| formula | system | functional | remark | result |
|---|---|---|---|---|
| clean rutile SnO$_2$(110) slab | ordered monolayer of the amine C12H27N (R-NH2 → RNH2*, R = dodecyl) | r²SCAN+rVV10 on rev-vdW-DF2 geometries | not checked against measurements; sensitive to the slab's thickness; a small difference, which magnifies errors | grafting energy per additional molecule between grafting densities of 2.33 and 3.11 nm⁻² (negative = favourable) -2.2 eV |
| pristine (110) face of RuO$_2$ | ordered monolayer of the carboxylic acid C13H26O2 (R-COOH → RCOO* + H*, R = dodecyl, H* on a surface anion) | optB88-vdW on rev-vdW-DF2 geometries | not checked against measurements; r2SCAN+rVV10's magnetism here may be an artefact; a small difference, which magnifies errors; at one density or more, without spin, though the layer may be magnetic | grafting energy per additional molecule between grafting densities of 2.55 and 3.40 nm⁻² (negative = favourable) -2.8 eV |
| pristine (110) face of RuAl | ordered monolayer of the thiol C6H6S (R-SH → RS* + ½ H2, R = phenyl) | optB88-vdW on rev-vdW-DF2 geometries | not checked against measurements; r2SCAN+rVV10's magnetism here may be an artefact; a small difference, which magnifies errors; at one density or more, a ring has leant over, and binds through its carbons | grafting energy per additional molecule between grafting densities of 3.19 and 3.99 nm⁻² (negative = favourable) -1.1 eV |
| clean silver (111) surface | ordered monolayer of the thiol C11H25NS (R-SH → RS* + ½ H2, R = 11-aminoundecyl) | optB88-vdW on rev-vdW-DF2 geometries | not checked against measurements; without the metal adatoms that real thiolates bind; a small difference, which magnifies errors | grafting energy per additional molecule between grafting densities of 3.97 and 4.63 nm⁻² (negative = favourable) -2.2 eV; grafting energy per additional molecule between grafting densities of 4.63 and 5.56 nm⁻² (negative = favourable) -1.8 eV |